DFT results

* AgPdNb4 [Cmmm], lattice fixed to that of Zr4PdAg: HISS+SOC theoretical bandgap 0.0 eV
* LaBa2SbO6 [Fm-3m]: HSE06 hybrid DFT theoretical bandgap 5.8 eV
* Sn4Mg2Se5Te [P3m1]: SCAN (remark: doubtful: the gap is so narrow that the bands may be crossed or inverted) theoretical bandgap 0.0 eV
* ordered MoSe0.25Te1.75 [Cm]: rev-vdW-DF2 theoretical bandgap 0.7 eV
* TeAsCl [P63mc], -1.2% uniaxial strain along [1-100]: DD-RSH-CAM theoretical bandgap 1.8 eV
* Au4AgBa2As3 [P-4m2], lattice fixed to that of Ba2AgAu4Sb3: HSE06 hybrid DFT theoretical bandgap 0.0 eV
* ZnIn4N4S [R3m], +2% biaxial strain in the (0001) plane, other dimensions held: r2SCAN+SOC theoretical bandgap 0.0 eV
* ZnCd6Se7 [R3m]: HSE06 hybrid DFT theoretical bandgap 1.5 eV
* MnCr2 [Cmcm]: HSE06 hybrid DFT theoretical bandgap 0.0 eV
* Cd4MgS2Se3 [R3m], uniaxially strained by -4.5% along [0001]: r2SCAN+rVV10 theoretical bandgap 1.4 eV
* AgCuBeGeTe4 [I-4]: HSE06 hybrid DFT (remark: doubtful) theoretical bandgap 0.3 eV
* AlIn2MgSr [I-4m2]: HSE06 hybrid DFT theoretical bandgap 0.0 eV
* ScFe2CrN [P4/mmm], lattice fixed to that of MoFe2ScN: HSE06 hybrid DFT theoretical bandgap 0.0 eV
* B2 NiMn [Pm-3m], +1.5% uniaxial strain along [111]: PBEsol+DMFT theoretical bandgap 0.0 eV; vs measured: unstrained NiMn (L1_0, P4/mmm): band gap = 0 eV (a metal, no gap)
* PbSn2Si5 [P-42m], uniaxially strained by -1.5% along [001]: HSE06 hybrid DFT theoretical bandgap 0.4 eV
* GaAu2Mg [P4/mmm]: HSE06 hybrid DFT theoretical bandgap 0.0 eV